{"formula": "monoclinic HfO2", "sg": "P2_1/c", "case": "Ta–Lu complex (Ta_Hf–Lu_Hf), charge +1, spin 1/2, about C1 symmetry, nucleus: O with 1 Ta at 1.91 Å, 1 Hf at 2.19 Å and 1 Lu at 2.20 Å, 2.85 Å from the atom with the most spin", "xc": "PBEsol on HSE06 geometries", "isotropic ¹⁷O hyperfine constant A_iso [MHz]": -4.07, "electron–nuclear dipolar coupling constant T for ¹⁷O (A∥ = A_iso + 2T) [MHz]": -6.46, "¹⁷O CQ [MHz]": 0.68, "atomic spin population (Voronoi partitioning) [electrons]": 0.040}
{"formula": "θ-Al2O3", "sg": "C2/m", "case": "Mg–F complex (Mg_Al–F_O), charge +1, spin 1/2, on the O site with 3 Al at a mean 1.83 Å and the Al site with 6 O at a mean 1.93 Å, about C1 symmetry, nucleus: O with 2 Al at 1.73 Å and 1 Mg at 1.93 Å, 2.82 Å from the atom with the most spin", "xc": "r2SCAN on HSE06 geometries", "remark": "HSE06, which gave the structure, may spread the hole too far; in a test radical the isotropic part was over 25% off the all-electron value", "isotropic ¹⁷O hyperfine constant A_iso [MHz]": -6.52, "electron–nuclear dipolar coupling constant T for ¹⁷O (A∥ = A_iso + 2T) [MHz]": -7.88}
{"formula": "monoclinic ZrO2", "case": "Hf–Ga complex (Hf_Zr–Ga_Zr), charge 0, spin 1/2, about C1 symmetry, nucleus: O with 3 Zr at 2.03 to 2.18 Å, 2.93 Å from the atom with the most spin", "xc": "PBEsol on HSE06 geometries", "remark": "a lower, rearranged state exists", "isotropic ¹⁷O hyperfine constant A_iso [MHz]": -2.73, "electron–nuclear dipolar coupling constant T for ¹⁷O (A∥ = A_iso + 2T) [MHz]": -7.04, "¹⁷O CQ [MHz]": -1.03, "atomic spin population (Voronoi partitioning) [electrons]": 0.044}